With hybrid DFT (HSE06), we obtain for the Sb–Si complex (Sb_Si–Si_i) in diamond cubic Si (minimum-energy configuration at every charge state) a lowest principal value of the elastic dipole (positive if it expands the crystal) (charge 0) of 5.8 eV, a middle principal value of the elastic dipole (positive if it expands the crystal) (charge 0) of 8.6 eV and a highest principal value of the elastic dipole (positive if it expands the crystal) (charge 0) of 28.9 eV.
With DFT (r2SCAN), we obtain for C on Ge's site next to Sn on Ge's site in diamond-cubic Ge [Fd-3m] (in its lowest form at each charge) a lowest principal value of the elastic dipole (positive if it expands the crystal) (charge 0) of -7.6 eV, a middle principal value of the elastic dipole (positive if it expands the crystal) (charge 0) of -7.6 eV and a highest principal value of the elastic dipole (positive if it expands the crystal) (charge 0) of -6.4 eV.
With DFT (r2SCAN), we obtain for the Ca–N complex (Ca_La–N_O) in rhombohedral perovskite LaAlO3 (minimum-energy configuration at every charge state) (remark: rough, as the host's stress is far from linear; depends on the cell's size; not checked against measurements) a lowest principal value of the elastic dipole (positive if it expands the crystal) (charge +4, Fermi level at the valence band top) of 0.9 eV, a middle principal value of the elastic dipole (positive if it expands the crystal) (charge +4, Fermi level at the valence band top) of 17.5 eV and a highest principal value of the elastic dipole (positive if it expands the crystal) (charge +4, Fermi level at the valence band top) of 29.9 eV.
Calculations on the Li–Zn complex (Li_Al–Zn_Al) in w-AlN (minimum-energy configuration at every charge state) with hybrid DFT (HSE06) (remark: the spin is unsure; not checked against measurements) yield a lowest principal value of the elastic dipole (positive if it expands the crystal) (charge 0) of 7.7 eV, a middle principal value of the elastic dipole (positive if it expands the crystal) (charge 0) of 12.4 eV and a highest principal value of the elastic dipole (positive if it expands the crystal) (charge 0) of 13.1 eV.